First-principles data

## Hf₃Ir₄Al₈ (Fm3̄m, cubic)
DFT-r2SCAN results
magnetic moment per atom: 0.00 μB/atom